DFT results

Formula, Symmetry, System, Theory, Energy of formation [eV]
trigonal GaAl5PAs5, #156, "neutral phosphorus-on-aluminum antisite defect (P_Al) (site 2 of 5), supercell size: 36 atoms, reference: pure elements", SevenNet-l3i5 (machine-learned potential), 1.07